Crystal  Symmetry  Case  Theory  Remark  Effective mass of electrons [m₀]  experiment
delafossite AgInO2  R-3m  +0.5% biaxial strain in the (0001) plane  PBEsol  doubtful: the gap is so narrow that the bands may be inverted  0.31  -
antifluorite Na2Se  -  -  PW91  -  0.23  -
rock-salt SrTe  Fm-3m  +0.8% equibiaxial strain in (001)  WC  doubtful  0.34  -
CdS  Cmc2_1  -  GLLB-SC  -  0.17  CdS (P63mc): electron mass 0.21 m_e (average weighted mass)
zinc-blende InP  F-43m  pressurized to 6 GPa  PBEsol  -  0.07  InP (cubic, F-43m) at ambient pressure: electron mass 0.08 m_e
BInN2  I-42d  -  PBEsol  -  0.33  -
GaAl2N3  I4/mmm  -  PBEsol  -  0.45  -
zinc-blende ZnS  -  +3% equibiaxial strain in (001)  r2SCAN  -  0.19  unstrained ZnS (cubic, F-43m): electron mass 0.34 m_e